Simulation summary

Within DFT (r2SCAN), Co2NiPt3 (No. 164) is found to have a bulk modulus of 224 GPa. beta-Zn(OH)Cl was studied in derived from HSE06, and from the study of self-trapping (r2SCAN+rVV10, with the carrier's self-interaction removed), with any spin-orbit correction, where its calculated separation of the self-trapped hole level from the CBM (any SOC correction included in the gap) equals 3.06 eV.